{"formula": "NaBa2NbO4(O2)", "sg": "Imm2", "xc": "DFT-HSE06", "computed bandgap [eV]": 4.66}
{"formula": "NiMnO₃", "sg": "Cmmm", "xc": "r2SCAN+U", "magnetic moment per atom [μ_B/atom]": 0.40, "lab value": "NiMnO3 (ilmenite, R-3): saturation moment per atom = 0.14 μB (approximate, per formula unit)"}
{"formula": "KHgP", "sg": "P6̄m2", "xc": "DFT-r2SCAN", "cell volume per atom [Å³ per atom]": 28.0}
{"formula": "Ca₂FeO₃Cl₂", "sg": "C2/m", "xc": "r2SCAN+U", "magnetic moment per atom [μ_B/atom]": 0.00}